Simulation summary

PBEsol gives NaMg2InSe4 [I-42m] a lattice parameter a of 6.251 Å, a c-axis length of 11.49 Å, a calculated density of 3.715 g/cm3 and a ⟨dNN⟩ of 2.612 Å.

PBEsol predicts that Hf₅Ir [C2/m] (fixed Ta₅Ir cell) has a θD from elastic constants of 230.1 K.

LDA (VWN) predicts that Cr₂AgS₄ [Fd3̄m] (up-up-down-down spin configuration) has a computed band gap Eg of 0.00 eV.

LDA gives C₂HgN₂Te₂ [C2/m] (remark: without LO-TO splitting) a top zone-centre optical mode of 2072 1/cm.

PBEsol predicts that NbSe [Cmcm] (fixed VSe cell) has a density of states N(E) averaged over approximately EF ± 0.4 eV of 0.862 states/eV per atom.

HSE06 gives Zr₂Pd₂InP [I4̄2d] ((100) in-plane biaxial strain of +1.5%) a computed band gap Eg of 0.58 eV.

TASK predicts that CdHg₃S₄ [P4̄3m] has a computed minimum direct band gap of 0.952 eV.

r2SCAN predicts that V₄Pd₅Pt₃ [C2] has a smallest first-neighbour distance of vanadium of 2.643 Å and a first-shell V bond distance (max.) of 2.843 Å.

r2SCAN gives LiVTe₂ [P6₃/mmc] a θD from elastic constants of 281.9 K.

PBEsol+DMFT gives RuTiTaO₆ [P4₂nm] ((001) in-plane biaxial strain of -0.5%) a maximum dynamically screened moment of a d shell in the paramagnetic state of 0.912 μB and a maximum short-time (τ = 0) d-shell moment of 1.416 μB.

PBEsol gives ZrNbSiGe [Pmmm] (-1% biaxial strain in the (100) plane) a density of states N(E) averaged over approximately EF ± 0.2 eV of 0.581 states/eV per atom, an average band velocity magnitude at EF of 5.158 10⁵ m/s, an E_strained − E_unstrained of 1.928 meV/atom and an average in-plane stress (tensile positive) of -1.843 GPa.

PBEsol gives SrCd3Al2 [P6/mmm] a lowest zone-center optical phonon frequency (negative if imaginary) of 40.26 1/cm.

rev-vdW-DF2 predicts that AuBr3 [P21/c] has a heat of formation of -0.36 eV per atom. As measured, it has a formation enthalpy of -54.4 kJ/mol (298 K).

LDA gives WMo₂NbSe₈ [P3m1] (remark: doubtful: it includes the strain energy of another functional's geometry) a heat of formation of -0.68 eV per atom.

SG4 predicts that Sr₂CoGe [R3m] (-1% axial strain in the [0001] direction) (remark: doubtful) has an average band velocity magnitude at EF of 2.589 10⁵ m/s.

PBEsol predicts that Sn₅Zn₂Se₃Te₄ [Imm2] has a lattice parameter a of 4.169 Å, a unit cell dimension b of 6.080 Å, a c-axis length of 29.53 Å, a calculated density of 6.530 g/cm3 and a ⟨dNN⟩ of 2.892 Å.

LDA predicts that RbMnSb [P4/nmm] has a net spin moment of 0.00 μB per atom.

BEEF-vdW predicts that Cu₂SiTe₃ [Cm] (chemically ordered, Cm) (remark: doubtful: it includes the strain energy of another functional's geometry) has a heat of formation of 0.01 eV per atom.

SevenNet-l3i5 (machine-learned potential) predicts that MnNi₆In [P4/mmm] has a G_Hill of 58.16 GPa, a VRH Young's modulus of 155.0 GPa, an elastic constant C11 of 212.2 GPa, an elastic constant C12 of 99.72 GPa, an elastic constant C13 of 139.1 GPa and an elastic constant C33 of 220.7 GPa.

PBEsol gives Ni₂Co₇ [Immm] (fixed Ni₂Cu₇ cell) a density of states N(E) averaged over approximately EF ± 0.2 eV of 1.145 states/eV per atom, a degree of spin polarisation around EF of -72.03 % and a largest on-site spin moment of 1.746 μB.

Stillinger-Weber (force field) predicts that Cd5HgS4Se2 [P3m1] has a lowest zone-center optical phonon frequency (negative if imaginary) of 35.39 1/cm.

r2SCAN predicts that Sr3PtAl2InSn2 [Amm2] has a heat of formation of -0.66 eV per atom.

r2SCAN+rVV10 gives Ta₈Pb [I4/mmm] a density of states N(E) averaged over approximately EF ± 0.2 eV of 0.939 states/eV per atom.

PBEsol predicts that Rh2In3 [P-3m1] has an atomic volume of 18.9 Å³ per atom.